First-principles data

harmonic transition-state theory on rev-vdW-DF2 gives CH3C(CH)N* → CH2C(CH)N* + H* on the Si-terminated (10-11) surface of hexagonal MoSi2 (remark: this method missed its lab check on barriers) a log10 kf(200 °C) in s⁻¹ of 3.7, a log10 kf(300 °C) in s⁻¹ of 5.3, a log10 kf(400 °C) in s⁻¹ of 6.4 and a base-10 logarithm of the per-site reverse rate constant in s⁻¹ at 300 °C and unit coverages of 6.5.
harmonic transition-state theory on r2SCAN+rVV10//rev-vdW-DF2 predicts that CH3CH* → CH3C* + H* on the Al-terminated RuAl(100) surface (remark: the same calculation in rev-vdW-DF2 missed its lab check on barriers) has a log10 kf(200 °C) in s⁻¹ of -0.7, a log10 kf(300 °C) in s⁻¹ of 1.7, a log10 kf(400 °C) in s⁻¹ of 3.3 and a base-10 logarithm of the per-site reverse rate constant in s⁻¹ at 300 °C and unit coverages of 7.9.
harmonic transition-state theory on rev-vdW-DF2 predicts that the reaction RhCl(CO)2* + H* → Rh(CO)2* + HCl* on Rh(211) (remark: this method missed its lab check on barriers; probably too high; no saddle, and the path may rise further; a reactant or product has no intact minimum) has a log₁₀(k1/s⁻¹), forward step, per site with θ = 1 for each adsorbed reactant, T = 200 °C of -6.7, a log₁₀(k1/s⁻¹), forward step, per site with θ = 1 for each adsorbed reactant, T = 300 °C of -3.0 and a log₁₀(k1/s⁻¹), forward step, per site with θ = 1 for each adsorbed reactant, T = 400 °C of -0.4.
harmonic transition-state theory on optB88-vdW//rev-vdW-DF2 predicts that the reaction Al(CH3)Br2* → AlBr2* + CH3* on Al-terminated γ-TiAl(110) (remark: the same calculation in rev-vdW-DF2 missed its lab check on barriers) has a log10 kf(200 °C) in s⁻¹ of 8.7, a log10 kf(300 °C) in s⁻¹ of 9.3, a log10 kf(400 °C) in s⁻¹ of 9.8, a base-10 logarithm of the per-site reverse rate constant in s⁻¹ at 300 °C and unit coverages of 10.9 and a log10 of the reactive sticking probability at 300 °C of 0.0.
harmonic transition-state theory on rev-vdW-DF2 gives the surface reaction SiCl3CH3_ads → CH3_ads + SiCl3_ads over Ru(0001) (remark: this method missed its lab check on barriers; further bonds break past the saddle) a log10 kf(200 °C) in s⁻¹ of 7.3, a log10 kf(300 °C) in s⁻¹ of 8.1, a log10 kf(400 °C) in s⁻¹ of 8.6, a base-10 logarithm of the per-site reverse rate constant in s⁻¹ at 300 °C and unit coverages of -4.5 and a log10 of the reactive sticking probability at 300 °C of -2.7.
harmonic transition-state theory on optB88-vdW//rev-vdW-DF2 predicts that the reaction TiCpCl2* + AlH(CH3)2Cl* → TiHCpCl2* + Al(CH3)2Cl* on Al-terminated Al3Ti(110) (remark: the same calculation in rev-vdW-DF2 missed its lab check on barriers; a much lower path may exist) has a log₁₀(k1/s⁻¹), forward step, per site with θ = 1 for each adsorbed reactant, T = 200 °C of 2.2, a log₁₀(k1/s⁻¹), forward step, per site with θ = 1 for each adsorbed reactant, T = 300 °C of 4.0 and a log₁₀(k1/s⁻¹), forward step, per site with θ = 1 for each adsorbed reactant, T = 400 °C of 5.4.
harmonic transition-state theory on RPBE//rev-vdW-DF2 predicts that Al(CH3CH(CH2)CH3)Cl2* → AlCl2* + CH3CH(CH2)CH3* on RhAl(110) (mixed Al/Rh termination) (remark: an earlier saddle may be higher) has a log10 kf(200 °C) in s⁻¹ of 8.5, a log10 kf(300 °C) in s⁻¹ of 9.2, a log10 kf(400 °C) in s⁻¹ of 9.7, a base-10 logarithm of the per-site reverse rate constant in s⁻¹ at 300 °C and unit coverages of 8.6 and a log10 of the reactive sticking probability at 300 °C of -3.6.
harmonic transition-state theory on optB88-vdW//rev-vdW-DF2 predicts that the dissociation of adsorbed N2H4 into adsorbed NH2NH and H on (CH3)3CN-precovered Mo(110) (1.7 (CH3)3CN per nm²) (1.75 nm² cell) (remark: the same calculation in rev-vdW-DF2 missed its lab check on clean surfaces' barriers) has a log10 kf(200 °C) in s⁻¹ of 8.4, a log10 kf(300 °C) in s⁻¹ of 9.2, a log10 kf(400 °C) in s⁻¹ of 9.7 and a base-10 logarithm of the per-site reverse rate constant in s⁻¹ at 300 °C and unit coverages of -3.3.
harmonic transition-state theory on r2SCAN+rVV10//rev-vdW-DF2 gives the reaction CH2C* → CH2* + C* on Al/Co-terminated CoAl(110) (remark: the same calculation in rev-vdW-DF2 missed its lab check on barriers; the slab's lower magnetic state isn't used) a log10 kf(200 °C) in s⁻¹ of -8.7, a log10 kf(300 °C) in s⁻¹ of -4.9 and a log10 kf(400 °C) in s⁻¹ of -2.3.
harmonic transition-state theory on r2SCAN+rVV10//rev-vdW-DF2 gives PFO* → PF* + O* on Ir(111) (remark: the same calculation in rev-vdW-DF2 missed its lab check on barriers) a log10 kf(200 °C) in s⁻¹ of -5.0, a log10 kf(300 °C) in s⁻¹ of -1.8, a log10 kf(400 °C) in s⁻¹ of 0.4 and a base-10 logarithm of the per-site reverse rate constant in s⁻¹ at 300 °C and unit coverages of 0.9.
harmonic transition-state theory on RPBE//rev-vdW-DF2 gives the reaction Zn(C2H5)* + H* → Zn* + C2H6* on Ni(111) a log₁₀(k1/s⁻¹), forward step, per site with θ = 1 for each adsorbed reactant, T = 200 °C of -3.7, a log₁₀(k1/s⁻¹), forward step, per site with θ = 1 for each adsorbed reactant, T = 300 °C of -0.8, a log₁₀(k1/s⁻¹), forward step, per site with θ = 1 for each adsorbed reactant, T = 400 °C of 1.3 and a base-10 logarithm of the per-site reverse rate constant in s⁻¹ at 300 °C and unit coverages of -1.0.
harmonic transition-state theory on RPBE//rev-vdW-DF2 predicts that formation of cyclo[CH(Si)CHCHCHCH]* and Cl* from cyclo[CH(SiCl)CHCHCHCH]* on the NiSi(111) facet with Ni/Si termination has a log10 kf(200 °C) in s⁻¹ of 8.1, a log10 kf(300 °C) in s⁻¹ of 9.0, a log10 kf(400 °C) in s⁻¹ of 9.6 and a base-10 logarithm of the per-site reverse rate constant in s⁻¹ at 300 °C and unit coverages of 2.5.
harmonic transition-state theory on r2SCAN+rVV10//rev-vdW-DF2 gives the reaction CHCHCHCHCH* → CHCHCHCHC* + H* on Co(0001) (remark: the same calculation in rev-vdW-DF2 missed its lab check on barriers) a log10 kf(200 °C) in s⁻¹ of 6.6, a log10 kf(300 °C) in s⁻¹ of 7.8, a log10 kf(400 °C) in s⁻¹ of 8.7 and a base-10 logarithm of the per-site reverse rate constant in s⁻¹ at 300 °C and unit coverages of 8.3.
harmonic transition-state theory on rev-vdW-DF2 gives the reaction CH3* → CH2* + H* on Al-terminated θ-CuAl2(001) precovered with 8.2 CH3 per nm² (supercell area of 1.46 nm²) (remark: this method missed its lab check on clean surfaces' barriers; the surface itself rearranges; the layer rearranges into a higher form than its reference, and a lower one may exist) a log10 kf(200 °C) in s⁻¹ of -3.4, a log10 kf(300 °C) in s⁻¹ of -0.5, a log10 kf(400 °C) in s⁻¹ of 1.5 and a base-10 logarithm of the per-site reverse rate constant in s⁻¹ at 300 °C and unit coverages of 0.0.
harmonic transition-state theory on r2SCAN+rVV10//rev-vdW-DF2 gives the Mo(NH2)F3(ad) → Mo(HF)(NH)F2(ad) step on the Mo/N termination of β-Mo2N(001) (remark: the same calculation in rev-vdW-DF2 missed its lab check on barriers; may include the slab's own magnetism; only an estimate, as no saddle converged) a log10 kf(200 °C) in s⁻¹ of -12.2, a log10 kf(300 °C) in s⁻¹ of -7.4 and a log10 kf(400 °C) in s⁻¹ of -4.1.
harmonic transition-state theory on optB88-vdW//rev-vdW-DF2 gives the reaction cyclo[CH(SiH)CHCHCHCH]* → (Cp)* + SiH* on Si-terminated CoSi2(111) (remark: the same calculation in rev-vdW-DF2 missed its lab check on barriers; the barrier may be too low, as DFT didn't follow the whole path) a log10 kf(200 °C) in s⁻¹ of 0.9, a log10 kf(300 °C) in s⁻¹ of 2.8, a log10 kf(400 °C) in s⁻¹ of 4.2 and a base-10 logarithm of the per-site reverse rate constant in s⁻¹ at 300 °C and unit coverages of 5.5.
harmonic transition-state theory on optB88-vdW//rev-vdW-DF2 predicts that the surface dissociation step AlH2F* + * → AlH2* + F* on Al/Ir-terminated IrAl(110) (remark: the same calculation in rev-vdW-DF2 missed its lab check on barriers; a bond is so stretched that an adsorbate may be little more than its pieces; the saddle has no imaginary mode on a rigid slab) has a log10 kf(200 °C) in s⁻¹ of -2.6, a log10 kf(300 °C) in s⁻¹ of 0.0, a log10 kf(400 °C) in s⁻¹ of 1.8 and a base-10 logarithm of the per-site reverse rate constant in s⁻¹ at 300 °C and unit coverages of 10.5.
harmonic transition-state theory on rev-vdW-DF2 predicts that the reaction AlHCl* → AlH* + Cl* on W(110) (remark: this method missed its lab check on barriers) has a log10 kf(200 °C) in s⁻¹ of 7.4, a log10 kf(300 °C) in s⁻¹ of 8.2, a log10 kf(400 °C) in s⁻¹ of 8.8 and a base-10 logarithm of the per-site reverse rate constant in s⁻¹ at 300 °C and unit coverages of 8.8.
harmonic transition-state theory on r2SCAN+rVV10//rev-vdW-DF2 gives the reaction Ta((CH3)3CN)(NH3)* → Ta((CH3)3CNH)(NH2)* on N-terminated ε-TaN(10-11) (remark: the same calculation in rev-vdW-DF2 missed its lab check on barriers; a much lower path may exist) a log10 kf(200 °C) in s⁻¹ of -0.5, a log10 kf(300 °C) in s⁻¹ of 1.7, a log10 kf(400 °C) in s⁻¹ of 3.4 and a lg(k_rev/s⁻¹) at 300 °C of -1.7.
harmonic transition-state theory on RPBE//rev-vdW-DF2 predicts that SiH2CH3(ads) → SiHCH3(ads) + H(ads) on Si-terminated PtSi(011) (axes b < a < c) has a log10 kf(200 °C) in s⁻¹ of 3.0, a log10 kf(300 °C) in s⁻¹ of 4.6, a log10 kf(400 °C) in s⁻¹ of 5.7 and a base-10 logarithm of the per-site reverse rate constant in s⁻¹ at 300 °C and unit coverages of 3.9.
harmonic transition-state theory on optB88-vdW//rev-vdW-DF2 predicts that the dissociation of adsorbed RuCl2(CO)2 into adsorbed RuCl2(CO) and adsorbed CO on the Ru/Si-terminated (110) surface of CsCl-type RuSi (remark: the same calculation in rev-vdW-DF2 missed its lab check on barriers; further bonds break past the saddle) has a log10 kf(200 °C) in s⁻¹ of 5.5, a log10 kf(300 °C) in s⁻¹ of 6.8, a log10 kf(400 °C) in s⁻¹ of 7.7 and a base-10 logarithm of the per-site reverse rate constant in s⁻¹ at 300 °C and unit coverages of 6.3.
harmonic transition-state theory on rev-vdW-DF2 predicts that HCN* → CN* + H* on the Si-terminated Mo5Si3(110) surface (remark: this method missed its lab check on barriers; a much lower path may exist) has a log10 kf(200 °C) in s⁻¹ of 3.6, a log10 kf(300 °C) in s⁻¹ of 5.3, a log10 kf(400 °C) in s⁻¹ of 6.6, a base-10 logarithm of the per-site reverse rate constant in s⁻¹ at 300 °C and unit coverages of 2.5 and a log10 of the reactive sticking probability at 300 °C of 0.0.
harmonic transition-state theory on r2SCAN+rVV10//rev-vdW-DF2 gives CH2CC* → CHCC* + H* on the Si-terminated NiSi2(111) surface (remark: the same calculation in rev-vdW-DF2 missed its lab check on barriers) a log10 kf(200 °C) in s⁻¹ of -3.5, a log10 kf(300 °C) in s⁻¹ of -0.6, a log10 kf(400 °C) in s⁻¹ of 1.5 and a base-10 logarithm of the per-site reverse rate constant in s⁻¹ at 300 °C and unit coverages of 3.2.
harmonic transition-state theory on r2SCAN+rVV10//rev-vdW-DF2 gives the elementary step SiH3SiH* + * → SiH3* + SiH* on tetragonal WSi2(112) with Si termination (remark: the same calculation in rev-vdW-DF2 missed its lab check on barriers) a log10 kf(200 °C) in s⁻¹ of 5.1, a log10 kf(300 °C) in s⁻¹ of 6.4, a log10 kf(400 °C) in s⁻¹ of 7.3 and a base-10 logarithm of the per-site reverse rate constant in s⁻¹ at 300 °C and unit coverages of 3.4.
harmonic transition-state theory on RPBE//rev-vdW-DF2 predicts that the reaction CH2C* → CH2* + C* on Al/Ni-terminated NiAl(110) has a log10 kf(200 °C) in s⁻¹ of -5.5, a log10 kf(300 °C) in s⁻¹ of -2.3, a log10 kf(400 °C) in s⁻¹ of 0.0 and a base-10 logarithm of the per-site reverse rate constant in s⁻¹ at 300 °C and unit coverages of 6.2.
harmonic transition-state theory on optB88-vdW//rev-vdW-DF2 predicts that the reaction SiHBr2* → SiBr2* + H* on Si-terminated Mo3Si(110) (remark: the same calculation in rev-vdW-DF2 missed its lab check on barriers) has a log10 kf(200 °C) in s⁻¹ of 8.1, a log10 kf(300 °C) in s⁻¹ of 9.0, a log10 kf(400 °C) in s⁻¹ of 9.6 and a base-10 logarithm of the per-site reverse rate constant in s⁻¹ at 300 °C and unit coverages of 11.7.
harmonic transition-state theory on r2SCAN+rVV10//rev-vdW-DF2 predicts that CH3OH_ad → CH3O_ad + H_ad on RhSi(011) (MnP-type, Si-terminated, axes b < a < c) (remark: the same calculation in rev-vdW-DF2 missed its lab check on barriers) has a log10 kf(200 °C) in s⁻¹ of 11.0, a log10 kf(300 °C) in s⁻¹ of 11.2, a log10 kf(400 °C) in s⁻¹ of 11.4, a base-10 logarithm of the per-site reverse rate constant in s⁻¹ at 300 °C and unit coverages of 3.2 and a log10 of the reactive sticking probability at 300 °C of 0.0.
harmonic transition-state theory on rev-vdW-DF2 predicts that the transformation of surface-bound Ti(NH)Cl into surface-bound Ti(HCl)N on the nitrogen/titanium-terminated (100) face of TiN (remark: this method missed its lab check on barriers; probably too high; no saddle, and the path may rise further; a reactant or product has no intact minimum) has a log10 kf(200 °C) in s⁻¹ of -16.7, a log10 kf(300 °C) in s⁻¹ of -11.3 and a log10 kf(400 °C) in s⁻¹ of -7.5.
harmonic transition-state theory on optB88-vdW//rev-vdW-DF2 gives the loss of Cl from the adsorbed amidinate complex Al(Me-amd)Cl to form Al(Me-amd)* + Cl* on Al3Sc(111) with a mixed Al–Sc top layer (Me-amd: N,N'-dimethylacetamidinate) (remark: the same calculation in rev-vdW-DF2 missed its lab check on barriers) a log10 kf(200 °C) in s⁻¹ of 9.0, a log10 kf(300 °C) in s⁻¹ of 9.5, a log10 kf(400 °C) in s⁻¹ of 9.9 and a base-10 logarithm of the per-site reverse rate constant in s⁻¹ at 300 °C and unit coverages of 13.1.
harmonic transition-state theory on optB88-vdW//rev-vdW-DF2 gives CH3CH2CH2CH3* → CH3CH2CH2CH2* + H* on the Si-terminated C54-TiSi2(111) surface (remark: the same calculation in rev-vdW-DF2 missed its lab check on barriers) a log10 kf(200 °C) in s⁻¹ of -3.5, a log10 kf(300 °C) in s⁻¹ of -0.9, a log10 kf(400 °C) in s⁻¹ of 0.9, a base-10 logarithm of the per-site reverse rate constant in s⁻¹ at 300 °C and unit coverages of 1.8 and a log10 of the reactive sticking probability at 300 °C of -12.5.
harmonic transition-state theory on RPBE//rev-vdW-DF2 predicts that AlCl2I* → AlCl2* + I* on the Al-terminated Al3Ta(110) surface has a log10 kf(200 °C) in s⁻¹ of 9.3, a log10 kf(300 °C) in s⁻¹ of 9.9, a log10 kf(400 °C) in s⁻¹ of 10.4, a base-10 logarithm of the per-site reverse rate constant in s⁻¹ at 300 °C and unit coverages of 11.1 and a log10 of the reactive sticking probability at 300 °C of 0.0.